r2SCAN meta-GGA gives Ru3PdGa4 in Pmmm a closest Ru–Ga contact distance of 2.55 Å and a closest Pd–Ga contact distance of 2.60 Å. r2SCAN meta-GGA predicts that Ti2WGe6 in C222 has a shortest Ge–Ge bond length of 2.63 Å, a closest Ti–Ge contact distance of 2.64 Å and a closest W–Ge contact distance of 2.65 Å. r²SCAN+rVV10 predicts that suredaite (PbSnS3) has an enthalpy of formation of -0.60 eV/atom. r2SCAN meta-GGA predicts that Mg3In3Sn in P63/m has a CIELAB lightness L* of 96, a CIELAB red-green coordinate a* of 0.00, a b* of 0.00 and a C* of 0.00. r²SCAN+rVV10 predicts that La2C in Cmce (remark: elastically unstable) has an elastic constant C44 of 0.0 GPa, an elastic constant C55 of -0.7 GPa and an elastic constant C66 of 27.7 GPa. r²SCAN+rVV10 shifted to the HSE06 gap gives K2CdCl3F in Immm a direct absorption edge (α = 1 μm⁻¹) of 5.60 eV, a calculated absorption edge offset above Eg of 0.53 eV, a direct absorption edge (α = 10 μm⁻¹) of 6.31 eV, an α_direct at λ = 589 nm of 0.00 per μm and an ideal solar cell efficiency for a 0.5 μm thick absorber with direct absorption only of 0.0 %. r2SCAN meta-GGA gives MgZrCu3 in Cmcm a Zr 4d projected DOS at the Fermi level (states/eV per Zr atom) of 1.22 and a Cu 3d projected DOS at the Fermi level (states/eV per Cu atom) of 0.092. r2SCAN meta-GGA gives La2PdCuZn4 in Amm2 a CIELAB lightness L* of 82, a CIELAB red-green coordinate a* of -4, a b* of 4 and a C* of 5. r2SCAN meta-GGA predicts that La4Pd12Zn in Im-3m has a mean atoms-in-molecules (AIM) basin volume for La of 19.1 Å3, a mean atoms-in-molecules (AIM) basin volume for Pd of 19.0 Å3 and a mean atoms-in-molecules (AIM) basin volume for Zn of 12.4 Å3. r2SCAN meta-GGA predicts that Fe3Ni4 in I4/mmm has a CIELAB lightness L* of 83, a CIELAB red-green coordinate a* of 0.00, a b* of 4 and a C* of 4. r²SCAN+rVV10 predicts that Y6PtTe3Se2 in C2/m has a Fermi-level density of states of 0.45 per eV per atom. r²SCAN+rVV10 predicts that C14H4S12 in P-1 has a hull distance of 365 meV/atom, an E_coh of 4.82 eV/atom and a ρ of 2.05 g/cm3.